Q: What does r2SCAN give for a 2D sheet of WReSeS3 (uniaxial strain of -1% parallel to the shortest primitive vector) (remark: doubtful)?
A: The workfunction is 4.3 eV.

Q: What does LDA give for a 2D sheet of ordered GeS1.5Te0.5 (remark: doubtful)?
A: The workfunction is 5.4 eV.

Task: estimate the LDA result for a 2D sheet of MgB12.
Answer: workfunction 5.9 eV

Task: estimate the r2SCAN result for a 2D sheet of CrBiS4.
Answer: workfunction 6.6 eV

Task: estimate the HSE06 result for a 2D sheet of TaMoS2Se2 (remark: doubtful).
Answer: workfunction 6.1 eV

Task: estimate the PBEsol result for a 2D sheet of VOCl (both in-plane lattice constants changed by +2.4%).
Answer: workfunction 5.4 eV

Q: What does MS2 give for a 2D sheet of AgSbGa2S5 (both in-plane lattice constants changed by +2%) (remark: doubtful: the k-mesh, or the interpolation on it, may be too coarse)?
A: The workfunction is 4.0 eV.

Task: estimate the r2SCAN result for a sheet of In2Sb2STe5 (on the lattice of Bi2Sb2STe5).
Answer: workfunction 5.1 eV

Q: What does r2SCAN give for a 2D sheet of Ta2MoS6?
A: The workfunction is 6.1 eV.

Task: estimate the LDA result for a 2D sheet of TiSnTeS3 (remark: doubtful).
Answer: workfunction 5.9 eV

Q: What does r2SCAN give for a 2D sheet of MoReSe4?
A: The workfunction is 4.4 eV.

Task: estimate the r2SCAN+rVV10 result for a 2D sheet of ordered NbS1.5Te0.5 (remark: doubtful).
Answer: workfunction 6.0 eV

Task: estimate the LDA result for a 2D sheet of AgF.
Answer: workfunction 7.9 eV

Q: What does LDA give for a 2D sheet of WMo2ReS8 (uniaxial strain of +1% parallel to the shortest primitive vector)?
A: The workfunction is 4.4 eV.

Q: What does PBEsol give for a 2D sheet of PuI3 (remark: doubtful)?
A: The workfunction is 5.2 eV.

Task: estimate the MS2 result for a sheet of NbS2 (+2% uniaxial strain in its plane, at right angles to a shortest lattice vector).
Answer: workfunction 5.4 eV